Calculated properties

| Compound | Space group | Method | Field gradient Vzz (Al) [×10²¹ V/m²] |
|---|---|---|---|
| Pd$_5$AuAl | P4/mmm, No. 123 | DFT-r2SCAN | -0.03 |